Simulation summary

dielectric-dependent range-separated hybrid r²SCAN gives H-adatom-decorated Sn_Mo in isolated 1L 2H-MoS2 (remark: such values missed their lab check) an E(+/0) - E_VBM of 0.71 eV, an E_CBM - E(+/0) of 2.05 eV, a vacuum-aligned ε(+1/0) of -5.95 eV, an E(0/−) - E_VBM of 1.50 eV, an E_CBM - E(0/−) of 1.25 eV and a vacuum-aligned ε(0/-1) of -5.16 eV.

HSE gives Ge on Si's site next to N on O's site in alpha-quartz SiO2 (space group P3221) (in its lowest form at each charge) (remark: not checked against measurements) an E(0/−) - E_VBM of 3.60 eV, a pressure derivative of the (0/-1) level position above the valence-band maximum of 17 meV/GPa and a ∂(E_CBM − ε(0/-1))/∂P of 88 meV/GPa.

r²SCAN predicts that a substitutional Sr impurity at the Hf site (SrHf) in o-HfO2 (space group Pca21) (spin magnetic moments of 1 and 0 μB in charge states -1 and -2, respectively) (remark: one charge is never the lowest (negative U); this method missed its lab check) has an E(−/2−) - E_VBM of 0.43 eV and an E_CBM - E(−/2−) of 4.50 eV.

r²SCAN gives F on C's site next to Ge on Si's site in 4H-SiC (space group P63mc) (in its lowest form at each charge) (remark: not checked against measurements) an E(+/0) - E_VBM of 2.39 eV, a pressure derivative of the (+1/0) level position above the valence-band maximum of 11 meV/GPa and a ∂(E_CBM − ε(+1/0))/∂P of -9 meV/GPa.

HISS gives a Ca–H defect pair (Ca_Al–H_i) in 2H-AlN (spin magnetic moments of 1 and 0 μB in charge states +1 and 0, respectively) (remark: this method missed its lab check) an E(+/0) - E_VBM of 0.93 eV and an E_CBM - E(+/0) of 5.68 eV.

HISS gives As on Si's site next to Zn on Si's site in diamond cubic Si (space group Fd-3m) (net spin 1 μB at charge 0 and 0 μB at charge -1) (remark: this method missed its lab check) an E(0/−) - E_VBM of 0.47 eV and an E_CBM - E(0/−) of 0.95 eV.

G₀W₀@r²SCAN + r²SCAN relaxation energies gives a substitutional Pt impurity at the Al site (PtAl) in Ga3AlP4 (space group P-43m) (ordered alloy) (remark: spin-orbit coupling matters here, and is left out; less sure for a partly filled d or f shell; a charge may not be stable; not converged with the cell's size; not checked against measurements) an E(2−/3−) - E_VBM of 2.35 eV.

r²SCAN+rVV10 + spin-orbit coupling gives Se-site Br in free-standing InSe single layer (remark: such values missed their lab check) an E(+/−) - E_VBM of 1.68 eV, an E_CBM - E(+/−) of 0.37 eV and a vacuum-aligned ε(+1/-1) of -4.56 eV.

HSE gives a Ge–vacancy defect pair (GeSi–VN) in beta-Si3N4 (most stable geometry for each charge state) (remark: its two charges lie on unlike sites or axes; not checked against measurements) an E(0/−) - E_VBM of 2.96 eV, a pressure derivative of the (0/-1) level position above the valence-band maximum of -2 meV/GPa and a ∂(E_CBM − ε(0/-1))/∂P of 16 meV/GPa.

DD-r²SCAN gives a substitutional Mn impurity at the Ti site (MnTi) in anatase (TiO2) (spin magnetic moments of 4 and 5 μB in charge states -1 and -2, respectively) an E(−/2−) - E_VBM of 3.26 eV and an E_CBM - E(−/2−) of 0.71 eV.